DFT results

## BaTeO3 (P21/m, monoclinic)
HSE06 hybrid DFT results
ΔEf: -1.95 eV atom⁻¹

## TmFe4B (P6/mmm, hexagonal)
r2SCAN meta-GGA results
ΔEf: -0.20 eV atom⁻¹

## SnRe2O8 (P-3m1, trigonal)
r2SCAN meta-GGA results
ΔEf: -1.64 eV atom⁻¹

## LiInTeS (I212121, orthorhombic)
r2SCAN+rVV10 results
ΔEf: -0.91 eV atom⁻¹

## Y5CuS4 (C2/m)
r2SCAN meta-GGA results
ΔEf: -1.86 eV atom⁻¹

## Ca2Hf7O16 (R-3, rhombohedral)
r2SCAN+rVV10 results
ΔEf: -3.80 eV atom⁻¹

## BaGa(BO3)F2 (P63/m, hexagonal)
r2SCAN+rVV10 results
ΔEf: -3.11 eV atom⁻¹

## Ga2GeS (I-42d, tetragonal)
r2SCAN meta-GGA results
ΔEf: -0.38 eV atom⁻¹